Calculated properties

r²SCAN+rVV10 predicts that CsMnUS3 (Cmcm) has a Mn local moment of 3.85 μ_B and a U local moment of -2.22 μ_B. r2SCAN meta-GGA predicts that CaRh4Si3 (P4/mmm) has an electric field gradient Vzz at Ca of -2.64 ×10²¹ V/m², an electric field gradient asymmetry η at the calcium nucleus of 0.00, an abs(CQ) for Ca of 2.61 MHz, a frequency of the uppermost Ca NQR line of 0.559 MHz, an electric field gradient Vzz at Rh of -1.69 ×10²¹ V/m² and an electric field gradient asymmetry η at the rhodium nucleus of 0.62. r²SCAN+rVV10 gives C4H10INO (P21/c) a theoretical direct gap Eg^dir of 4.93 eV and a theoretical Eg^SOC of 4.74 eV. r2SCAN meta-GGA predicts that Mn3MoPt12 (P4/mmm) has a density of states at the Fermi energy including spin-orbit interaction of 0.74 per eV per atom. r²SCAN+U shifted to the HSE06 gap gives Rh2O3(II)-type iron(III) oxide (Pbcn) a direct optical absorption onset E_onset at 1 μm⁻¹ of 3.19 eV, a theoretical onset energy in excess of the band gap Eg of 0.11 eV, a direct optical absorption onset E_onset at 10 μm⁻¹ of 3.44 eV, a direct optical absorption coefficient α at λ = 589 nm of 0.00 per μm and an ideal PCE at 0.5 μm absorber thickness (direct transitions only) of 2.8 %. r2SCAN meta-GGA predicts that Ag2AlSc3 (P4/mmm) has a 400–700 nm absorption cross section per volume of a sphere in water in the small-particle limit of 23 μm²/μm³ and a 700–1350 nm absorption cross section per volume of a sphere in water in the small-particle limit of 6.7 μm²/μm³. r2SCAN meta-GGA predicts that AlCo4Ge3 (R3) has a ⟨q_Bader⟩(Co) of -0.44 e, a ⟨q_Bader⟩(Al) of 1.95 e and a ⟨q_Bader⟩(Ge) of -0.06 e. r²SCAN+rVV10 gives C8H5CuN2O2 (P21/c) a mh* along c of 10 m0 and a hole effective mass along [010] of 22 m0. r2SCAN meta-GGA predicts that ScRhAs (Pnma) has a Sc-3d N(EF) per eV per Sc atom of 0.70, a Rh-4d N(EF) per eV per Rh atom of 0.98, an As-4s N(EF) per eV per As atom of 0.013 and an As-4p N(EF) per eV per As atom of 0.41. r²SCAN+rVV10 predicts that C6N4S2Cl2 (P21/c) has a nearest-neighbour bond length d(C–N) of 1.35 Å, a nearest-neighbour spacing d(C–C) of 1.40 Å, a nearest-neighbour bond length d(N–S) of 1.60 Å and a nearest-neighbour bond length d(C–Cl) of 1.70 Å. r2SCAN meta-GGA predicts that Ag4Si2Y (Cmmm) has a shear modulus G of 42.2 GPa, a Young modulus of 112 GPa, a Poisson's ratio ν of 0.32, a crystallographic density Dx of 7.57 g/cm3, a modulus of hydrostatic compression of 104 GPa and a universal anisotropy index A^U of 0.32. r2SCAN meta-GGA gives hexagonal yttrium oxysulphide (P-3m1) an electric field gradient Vzz at S of 1.71 ×10²¹ V/m², an electric field gradient asymmetry η at the sulfur nucleus of 0.00, an abs(CQ) for S of 2.87 MHz and a frequency of the uppermost S NQR line of 1.44 MHz.